{"compound": "Zr2WTa3", "space_group": "R-3m", "method": "PET-OMat-S (machine-learned potential)", "lowest optical phonon frequency at Γ (imaginary shown as negative) [1/cm]": 86.20}
{"compound": "Y2Sc2AlN5", "space_group": "R3m", "system": "under uniaxial strain of +1% in the [1-100] direction", "method": "r2SCAN", "remark": "without LO-TO splitting", "highest phonon wavenumber at q = 0 (without LO–TO splitting) [1/cm]": 663}
{"compound": "In2Ga4PBi5", "space_group": "P3m1", "method": "SevenNet-l3i5+D3(BJ) (machine-learned potential)", "Voigt–Reuss–Hill shear modulus [GPa]": 11.25, "Young's modulus E in the Hill approximation [GPa]": 30.97, "second-order elastic constant C11 [GPa]": 53.88, "second-order elastic constant C12 [GPa]": 34.55, "second-order elastic constant C13 [GPa]": 31.92, "second-order elastic constant C33 [GPa]": 74.10}
{"compound": "MgCdS2", "space_group": "P1", "method": "PBEsol", "ΔE_f [eV per atom]": -0.98}
{"compound": "Mg2La3Ag", "space_group": "P4/mmm", "method": "PBEsol+SOC", "density of states N(E) averaged over approximately E_F ± 0.2 eV [states/eV per atom]": 1.098}
{"compound": "KSrHgAs", "space_group": "F-43m", "method": "r2SCAN", "lowest optical phonon frequency at Γ (imaginary shown as negative) [1/cm]": 57.88, "orientation-averaged phonon thermal conductivity at 300 K [W/m·K]": 0.615, "orientation-averaged phonon thermal conductivity at 300 K for isotopically pure material [W/m·K]": 0.616}
{"compound": "WAg2Cu", "space_group": "I4/mmm", "method": "PBEsol", "remark": "without LO-TO splitting", "highest phonon wavenumber at q = 0 (without LO–TO splitting) [1/cm]": 200}
{"compound": "Zr4CN2", "space_group": "I-4m2", "system": "lattice parameters set to Nb4CN2 values", "method": "PBEsol", "theoretical band gap [eV]": 0.00}
{"compound": "ZnCd3Te4", "space_group": "R3m", "method": "r2SCAN", "remark": "without LO-TO splitting", "highest phonon wavenumber at q = 0 (without LO–TO splitting) [1/cm]": 181}
{"compound": "WTa2Mo6", "space_group": "P-31m", "method": "PBEsol", "resistivity ρ at 300 K [uOhm cm]": 5.2}
{"compound": "Pb2CaAsBr2Cl", "space_group": "P4/mmm", "method": "PBEsol", "second-order elastic constant C33 [GPa]": 89.76, "second-order elastic constant C44 [GPa]": 10.04, "Poisson's ratio ν_H in the Hill approximation": 0.316, "longitudinal sound speed in the polycrystalline material [km s⁻¹]": 3.286, "S-wave velocity of the polycrystalline material [km s⁻¹]": 1.704, "elastic Debye temperature θ_D [K]": 181.5}
{"compound": "Nb2Ni", "space_group": "C2/m", "method": "r2SCAN", "V/N [Å³/atom]": 15.4}
{"compound": "Sr2SeH2", "space_group": "I4/mmm", "system": "+6.75% shear strain between [110] and [001]", "method": "r2SCAN+D3(BJ)", "strain energy [meV/atom]": 5.905, "τ [GPa]": 1.456}
{"compound": "SnGeSi6", "space_group": "Pm", "system": "[100]–[001] shear strain: +1.5%", "method": "r2SCAN+SOC", "remark": "doubtful: the gap is so narrow that the bands may be crossed or inverted", "theoretical band gap [eV]": 0.05}
{"compound": "InGaSe2Te", "space_group": "Cm", "system": "under biaxial strain of -2.25% in the (001) plane", "method": "r2SCAN+D3(BJ)", "strain energy [meV/atom]": 10.25, "average in-plane stress (tensile positive) [GPa]": -2.690}
{"compound": "Ge2W", "space_group": "I4/mmm", "method": "r2SCAN", "ΔE_f [eV per atom]": 0.13}
{"compound": "MgHgZnCdTe4", "space_group": "Cm", "system": "under biaxial strain of -3% in the (010) plane", "method": "PBEsol+D3(BJ)", "theoretical smallest valence-to-conduction band gap at the same k-point [eV]": 0.564}
{"compound": "Ti2SnGeO8", "space_group": "Cmmm", "method": "vdW-DF3-opt2", "V/N [Å³/atom]": 10.7}
{"compound": "Zn5S4Te", "space_group": "P3m1", "system": "-3% uniaxial strain along [1-100], other dimensions held", "method": "HSE06", "theoretical band gap [eV]": 0.94}
{"compound": "BiInF4", "space_group": "C2/c", "system": "lattice parameters set to LuInF4 values", "method": "PET-MAD-S 1.6 (machine-learned potential)", "lowest optical phonon frequency at Γ (imaginary shown as negative) [1/cm]": -73.98}
{"compound": "LiBrF6", "space_group": "R-3m", "method": "PBEsol", "remark": "doubtful: two programs disagree under PBEsol", "V/N [Å³/atom]": 16.9}
{"compound": "CsYIn2BrCl5", "space_group": "P1", "method": "r2SCAN", "remark": "doubtful", "m_h* (harmonic average over directions) [m_0]": 1.974}
{"compound": "BaZnO2", "space_group": "P3_121", "method": "HSE06", "theoretical band gap [eV]": 3.98}
{"compound": "CaAuAl", "space_group": "P-62m", "method": "r2SCAN", "ΔE_f [eV per atom]": -0.70}
{"compound": "Y2MnRu3Si4", "space_group": "C222", "method": "MACE-MPA-0 (machine-learned potential)", "V/N [Å³/atom]": 16.8}
{"compound": "La2NiGa", "space_group": "R3m", "method": "PBEsol", "remark": "without LO-TO splitting", "highest phonon wavenumber at q = 0 (without LO–TO splitting) [1/cm]": 207}
{"compound": "V5Ni", "space_group": "P2/m", "system": "+0.5% biaxial strain in the (001) plane", "method": "PBEsol", "remark": "doubtful: it relaxed to a cell whose proportions differ from the given one's by over 8%", "theoretical band gap [eV]": 0.00}
{"compound": "AgCuAl3", "space_group": "I4mm", "method": "mBEEF", "density of states N(E) averaged over approximately E_F ± 0.2 eV [states/eV per atom]": 0.331}
{"compound": "anti-ThCr2Si2-type La2BiO2", "system": "under biaxial strain of -1.6% in the (001) plane", "method": "r2SCAN", "V/N [Å³/atom]": 23.2}
{"compound": "HfZrMoTe6", "space_group": "P3m1", "method": "rVV10", "V/N [Å³/atom]": 29.3}
{"compound": "Na3TeF", "space_group": "Pm-3m", "method": "HSE06", "theoretical band gap [eV]": 3.11}
{"compound": "Ca2HfZrSbP3", "space_group": "Pm", "system": "+1% biaxial strain in the (001) plane", "method": "PBEsol", "theoretical band gap [eV]": 0.00}